Computed values

| Compound | Space group | Theory | Result |
|---|---|---|---|
| Hf₄TiZn₅ | P4/mmm | PET-OMAD-S (machine-learned potential) | elastic constant C44 79.67 GPa; Poisson's ratio (Hill average) 0.348; longitudinal speed of sound in a polycrystal 4.008 km/s; transverse speed of sound in a polycrystal 1.935 km/s; elastic Debye temperature 252.5 K |
| InGaNAs | P3m1 | SevenNet-0 (machine-learned potential) | elastic constant C44 20.38 GPa; Poisson's ratio (Hill average) 0.339; Vickers hardness (empirical estimate) 3.546 GPa; longitudinal speed of sound in a polycrystal 4.116 km/s; transverse speed of sound in a polycrystal 2.032 km/s; elastic Debye temperature 250.4 K |